First-principles data

Q: What does r2SCAN meta-GGA give for MgHf3Mo (Pm-3m, No. 221)?
A: The E_form is 0.2 eV per atom.